Q: What does RPBE//r²SCAN+rVV10 give for the reaction O-H* + AlH3(NMe3) → O-AlH2(NMe3)* + H2 (first ligand exchange) on hydroxylated α-cristobalite SiO2(101) (single silanols, 4.9 OH/nm²) (1.63 nm² supercell) (remark: r2SCAN+rVV10 missed its lab check on barriers)?
A: The activation barrier (largest energy increase from a minimum to a saddle) is 0.65 eV, the ΔE‡ relative to separated reactants is 0.56 eV and the barrier of the reverse reaction (largest minimum-to-saddle energy rise) is 1.76 eV.

Task: estimate the RPBE on rescaled rev-vdW-DF2 geometries result for one zinc atom incorporated substitutionally on the tantalum sublattice 3.3 Å beneath the epsilon-TaN(10-11) surface terminated by nitrogen (remark: the same calculation in rev-vdW-DF2 missed its lab check on pure metals).
Answer: substitution energy of Zn for Ta relative to bulk Zn and bulk Ta 3.33 eV

Q: What does ωB97X-D3(BJ) give for the transition state of the gas-phase addition MoO2(acac)2 + Si2H6 → MoO(SiH3O)(SiH3)(acac)2 (singlet path; acac: acetylacetonate)?
A: The Si···Si distance (breaking bond) is 2.46 Å, the Mayer bond order of the breaking Si-Si bond is 0.63, the d(Mo–Si) of the forming bond is 2.94 Å, the Mayer bond order (MBO) of the Mo–Si bond being formed is 0.46, the d(Si–O) of the forming bond is 1.87 Å and the Mayer bond order (MBO) of the Si–O bond being formed is 0.61.

Task: estimate the HSE result for silver at the aluminum position in monoclinic Al7BN8 in Cm (chemically ordered alloy, 4b site, 4 N neighbors, mean bond length 1.90 Å).
Answer: dNN(Ag–N) at q = +3 2.08 Å, magnitude of the Ag displacement from its lattice site for defect charge +3 0.49 Å, dNN(Ag–N) at q = +2 2.09 Å, magnitude of the Ag displacement from its lattice site for defect charge +2 0.29 Å, dNN(Ag–N) at q = 0 2.10 Å and magnitude of the Ag displacement from its lattice site for defect charge 0 0.23 Å

Task: estimate the PBEsol ΔSCF on r²SCAN geometries result for Li on Zn's site next to interstitial H in zinc-blende ZnSe in F-43m (charge 0, atom: Se with 1 Li at 2.39 Å and 3 Zn at 2.41 to 2.43 Å, 2.4 Å from the defect) (remark: such values missed their lab check, which had only other elements).
Answer: Se 3d core-level shift relative to the perfect crystal -0.34 eV

Q: What does transition-state theory on HSE06-D3(BJ)//r²SCAN+rVV10 give for the reaction O-Ta(NMe2)4* + H2O → O-Ta(NMe2)3(OH)* + HNMe2 (co-reactant's ligand exchange; following O-H* + Ta(NMe2)5 → O-Ta(NMe2)4* + HNMe2; the grafted Ta is bonded to one O of the surface) on α-Al2O3(0001) hydroxylated to 15.3 bridging OH/nm² (1.37 nm² supercell) (remark: r2SCAN+rVV10 missed its lab check on barriers; a higher saddle may lie on the way)?
A: The base-10 log of the elementary-step rate constant, in s⁻¹, from the adsorbed initial state at 300 °C is 5.4 and the base-10 log of the elementary-step rate constant, in s⁻¹, from the adsorbed initial state at 400 °C is 6.3.

Task: estimate the ωB97M-V//r²SCAN+rVV10 result for the reaction InI3* → In vacancy + InI3(g) at a top In atom (originally bonded to 3 O and 3 F) on surface-fluorinated bixbyite In2O3(111) (F coverage: 3.4 atoms/nm²) (1.78 nm² surface cell) (remark: not checked against measurements; a state may be metastable).
Answer: ΔE_des of the etch product 5.24 eV

Q: What does r²SCAN+rVV10//rev-vdW-DF2 give for the reaction Ru(Me-amd)2(CO)2* → Ru(CH3NC(CH3)NCH2)(Me-amd)(CO)2* + H* on Ru(0001) (Me-amd: N,N'-dimethylacetamidinate) (remark: the same calculation in rev-vdW-DF2 missed its lab check)?
A: The ETS − EIS, with the adsorbed reactant as initial state is 0.45 eV and the transition-state energy referenced to the vapour-phase reactant is -5.08 eV.

Q: What does PBEsol on r²SCAN geometries give for gold at the silicon position in orthorhombic rhodium monosilicide (RhSi) in Pnma (remark: not checked against measurements)?
A: The Au impurity formation energy, referenced to bulk Au and bulk Si is 3.37 eV.

Q: What does r²SCAN+rVV10 give for a surface O atom (bonded to 3 Hf, and to S of the adsorbate; 2.5 Å below the adsorbate-free surface's top heavy atom) beside intact adsorbed SO2 on amorphous HfO2 with 6.7 OH per nm² (coverage 0.84 per nm²) (remark: one small patch, and a learned potential made the glass)?
A: The shortest O–Hf bond length is 2.31 Å, the maximum O–Hf bond length is 2.48 Å and the r(O_surf–S_ads) is 1.68 Å.

Task: estimate the HSE06 on r²SCAN geometries result for an O atom (bonded to 2 In and 1 Ga; to 3 In and 1 Ga without the defect; 3.69 Å from the defect) at interstitial H (charge -1; as a hydroxyl; nearest metals Ga at 2.4 Å, Ga at 2.6 Å, Ga at 2.6 Å, In at 2.7 Å and In at 3.4 Å) in amorphous In-Ga mixed oxide with a molar In-to-Ga ratio of 1:1 (remark: such values missed their lab check; a learned potential made the glass; metals trap two of the electrons, and in HSE06 such forms are almost never as stable as charge +1).
Answer: ¹⁷O NMR quadrupolar coupling parameter C_Q 5.80 MHz

Task: estimate the r²SCAN-D4//ωB97X-D3(BJ) result for the gas-phase SnCl2 + Ga(CH3)3 ligand-exchange product complex before dissociation into Sn(CH3)Cl and Ga(CH3)2Cl (singlet state) (remark: not checked against measurements).
Answer: H_rel (298 K, separated reactants as zero) -108.3 kJ/mol

Task: estimate the ωB97M-V//ωB97X-D3(BJ) result for the gas-phase dissociation Mo(CO)5(SMe2)⁺ → Mo(CO)4(SMe2)⁺ + CO (remark: not checked against measurements; far from the other functionals).
Answer: E_diss at 0 K 1.34 eV

Task: estimate the optB88-vdW on rev-vdW-DF2 geometries result for an ordered monolayer of the phosphonic acid C8H19O3P (R-PO(OH)2 → RPO3* + H2, R = octyl) on adsorbate-free Ag(111) surface (surface density 3.47 molecules per nm², 1 in each cell) (remark: not checked against measurements; noisy by about 0.05 eV).
Answer: substrate workfunction (WF) before SAM deposition 4.77 eV

Task: estimate the RPBE ΔSCF on r²SCAN+rVV10 geometries result for a C atom (in C6H5CoO; bonded to O and Co, and to Cu of the surface) of the adsorbed product of the step CoCp(CO)2 → Co(C5H5)(CO)* + CO* on bare Cu(111) slab (1.14 nm⁻² coverage) (remark: not checked against measurements; not fully relaxed in its magnetic state; the product may have lower forms).
Answer: C 1s CLS (ref. C bonded to O and Co in gaseous Co(C5H5)(CO)2, work function of the adsorbate-free surface added) -2.33 eV

Q: What does rev-vdW-DF2//r²SCAN+rVV10 give for the reaction OH(surface) + HBr(g) → Br(surface) + H2O(g) on hydroxylated monoclinic ZrO2(001) surface bearing 7.5 bridging OH/nm², after 7.5 OH/nm² were substituted by Br (1.07 nm² surface cell) (remark: not checked against measurements)?
A: The mean energy of reaction for building up this coverage from zero is 0.13 eV and the mean differential reaction energy over the coverage step from 5.6 per nm² to this coverage is 0.42 eV.

Task: estimate the r²SCAN ΔSCF on r²SCAN+rVV10 geometries result for an In atom (in C2H6In; bonded to 2 C, and to 2 S of the surface) of the adsorbed product of the step S-H* + InMe3 → S-InMe2* + CH4 on zinc-blende ZnS(110), with one H2S for each top Zn, a third of them split into SH and H (coverage 0.82 per nm²) (remark: its lab check passed, but had no case like this; the surface is metastable, as it has a lower form; its calibration, in a metal, may not carry over; the product may have lower forms).
Answer: In 3d5/2 BE (vs. E_vac of the adsorbate-free surface, one-point calibration to experiment) 449.43 eV

Q: What does rev-vdW-DF2 give for the dissociation of adsorbed Al(CH3)F into adsorbed Al(CH3) and F on the Al/Ru-terminated RuAl(110) surface (remark: this method missed its lab check; the top lies below the separated reactants or products)?
A: The ETS − EIS, with the adsorbed reactant as initial state is 0.46 eV.

Q: What does r²SCAN give for a complex of nitrogen at the oxygen position and silicon at the aluminum position in rhombohedral lanthanum aluminium oxide (charge +1, C1 symmetry, atom: the defect's Si, with 5 O and 1 N as neighbours)?
A: The Einstein frequency along the stiffest axis (all other atoms fixed) is 529 1/cm, the Einstein-oscillator wavenumber ν̃_E for one atom vibrating along its second-stiffest axis in an otherwise rigid lattice is 469 1/cm and the Einstein wavenumber along the softest principal axis (all other atoms fixed) is 441 1/cm.

Q: What does transition-state theory with Eckart tunneling on r²SCAN-D4//ωB97X-D3(BJ) (ωB97X-V for some structures) give for the gas-phase ligand exchange MoF5 + SiH(CH3)3 → MoHF4 + SiF(CH3)3 (remark: not checked against measurements)?
A: The log10 of the high-pressure-limit rate constant (cm³ molecule⁻¹ s⁻¹) at 100 °C is -16.6, the log10 of the high-pressure-limit rate constant (cm³ molecule⁻¹ s⁻¹) at 200 °C is -16.3, the log10 of the high-pressure-limit rate constant (cm³ molecule⁻¹ s⁻¹) at 300 °C is -16.1 and the log10 of the high-pressure-limit rate constant (cm³ molecule⁻¹ s⁻¹) at 400 °C is -15.9.

Task: estimate the PW6B95-D3(BJ)//ωB97X-D3(BJ) result for the gas-phase protolysis Zr(N(CH3)2)4 + CH3OH → Zr(N(CH3)2)3(CH3O) + HN(CH3)2 (remark: the same calculation in ωB97M-V missed its lab check on activation energies).
Answer: activation enthalpy at 298 K relative to the separated reactants on the singlet surface -35.1 kJ/mol

Task: estimate the HSE result for a complex of aluminum at the magnesium position and nitrogen at the oxygen position in rock-salt magnesium monoxide (charge +1, spin 1/2, about C2v symmetry, nucleus: O with 6 Mg at 2.08 to 2.11 Å, 3.01 Å from the atom with the most spin, mean of 2 alike).
Answer: ¹⁷O isotropic hyperfine coupling constant 1.46 MHz, axial component of the ¹⁷O hyperfine tensor, (A∥ − A_iso)/2 -0.12 MHz, ¹⁷O NQCC 0.37 MHz, EFG asymmetry parameter η 0.09, N↑ − N↓ in the atom's Voronoi cell -0.002 electrons and p-orbital spin population in the atom's PAW sphere -0.001 electrons

Task: estimate the TASK on r²SCAN geometries result for diamond (space group Fd-3m) doped with 3.12 at.% substitutional arsenic on carbon sites (5.5×10²¹ atoms/cm³) (periodic dopants in charge state q = 0, undoped lattice parameters from r2SCAN, w/o SOC) (remark: not checked against measurements).
Answer: v_doped/v_undoped (band velocity at the Fermi surface, supercell folding corrected) 0.96, fraction of spectral weight remaining in the unfolded band at the Fermi surface (FS) 93 %, proportion of the band's wavefunction weight on As sites at E = EF 14 % and replaced-atom character of the undoped band at the Fermi surface 3.1 %

Q: What does binary-encounter-Bethe (BEB) theory on G0W0 levels//ωB97X-D3(BJ) give for gaseous GeMe2Et (name: ethyldimethylgermanium) (remark: not checked against measurements)?
A: The energy of the electron-impact ionisation cross-section maximum is 66 eV.

Task: estimate the HISS result for V_O near the a-HfO2/a-SiO2 interface (z = 0.3 Å into amorphous HfO2, with z = 0 at interface 1) (remark: one site in one model; shallow levels aren't counted; a lower structure may be missing).
Answer: stable charge state at the CBM of amorphous HfO2 -2 e

Task: estimate the DD-r²SCAN result for F on O's site next to a vacancy of Ga in beta-Ga2O3 in C2/m (on the Ga site with 4 O neighbours at a mean 1.84 Å and the O site with 3 Ga neighbours at a mean 1.91 Å, net spin 2 μB at charge 0 and 1 μB at charge -1) (remark: such values missed their lab check).
Answer: classical (Franck-Condon) emission energy for radiative electron capture at charge 0 2.00 eV and E_abs for electron photoemission to the conduction band from q = -1 (vertical) 4.88 eV

Q: What does r²SCAN ΔSCF give for Se on S's site next to a vacancy of S in 2H-MoS2 in P63/mmc (2H polytype, at the measured lattice, charge 0, atom: Se with 3 Mo at 2.51 to 2.55 Å and 3 S at 3.10 to 3.21 Å, part of the defect) (remark: such values missed their lab check, which had only other elements)?
A: The Se 3d XPS chemical shift vs. Se on the S site (q = 0) is -0.02 eV, the initial-state contribution to the Se 3d core-level shift relative to substitutional Se on the S site in charge state 0 is -0.01 eV and the final-state component of the Se 3d CLS (vs. Se_S with q = 0) is -0.01 eV.

Q: What does RPBE//r²SCAN+rVV10 give for the reaction H* + H* → H2(g) (recombinative desorption) at two bonded surface atoms (Al-H and As-H) on otherwise clean (110)-oriented GaAs surface (1.35 nm² surface cell) (remark: r2SCAN+rVV10 missed its lab check on barriers; a higher saddle may lie on the way)?
A: The activation energy is 1.13 eV and the backward barrier from the adsorbed products is 1.07 eV.

Task: estimate the rev-vdW-DF2 result for an ordered monolayer of the alcohol C8H18O (R-OH → RO* + H*, R = octyl, H* on a surface anion) on pristine (110) surface of rutile GeO2 (surface density 4.2 molecules per nm², 3 in each cell) (remark: this kind of calculation missed its lab check; sensitive to the slab's thickness; such tilts were far too large; protons moved, so the layer isn't quite the equation's product).
Answer: mean tilt angle θ of the tails relative to the surface normal 43.7 deg

Task: estimate the HSE06 on r²SCAN+rVV10 geometries result for the polar Pca2₁ phase of ZrO2 with 6.25 cat.% Lu and compensating vacancies on 1.56% of O sites (epitaxially strained to the (001) plane of the polar phase at +2% biaxial strain, in its own lowest-energy orientation, single Zr30Lu2O63 SQS) (remark: not checked against measurements).
Answer: calculated bandgap energy (counting any defect levels) 4.90 eV

Q: What does r²SCAN+rVV10 give for the band of the skeletal bend at N bonded to two C and two Ir (mixed with the rock of CH3 bonded to N; the highest in wavenumber of 3 such; one mode per cell) at the reacting site after the step Ti(NMe2)4 → Ti(NMe2)3* + NMe2* on bare iridium (111) substrate (cell area 1.0 nm²) (remark: the product may have lower forms)?
A: The relative contribution of the named vibration to the band is 51 %.

Q: What does DD-r²SCAN give for a complex of oxygen at the carbon position and a vacant carbon site in 4H-carborundum in P63mc (hk configuration on C sites, total magnetic moment 1 μ_B for q = +3 and 0 μ_B for q = +2) (remark: one charge is never the lowest (negative U); the pair isn't bound at some charges; such values missed their lab check)?
A: The classical (Franck-Condon) emission energy for radiative electron capture at charge +3 is 2.47 eV and the vertical valence-band-to-defect transition energy, initial charge +3 is 1.03 eV.